First-principles data

tetragonal HfCo3Al2 [#123] | r²SCAN+rVV10 | formation energy from the elements -0.40 eV/atom
trigonal NiPTe [#156] | HSE06 (remark: doubtful: it includes the strain energy of another functional's geometry) | formation energy from the elements -0.11 eV/atom
trigonal HfTiSe2Te2 [#164] | rev-vdW-DF2 | formation energy from the elements -1.03 eV/atom
tetragonal SrCuBiF [#129] | PBEsol | formation energy from the elements -1.60 eV/atom
orthorhombic Ag2CdHfSe2Te2 [#42] | AM05 (remark: doubtful: it includes the strain energy of another functional's geometry) | formation energy from the elements -0.39 eV/atom
tetragonal SrAu2GaSn [#119] | HSE06 | formation energy from the elements -0.52 eV/atom
orthorhombic PtAg2 [#63] | TM (remark: doubtful: it includes the strain energy of another functional's geometry) | formation energy from the elements 0.03 eV/atom
In2Ga3BSb6 [Pmm2] | PET-OMat-S (machine-learned potential) | formation energy from the elements 0.06 eV/atom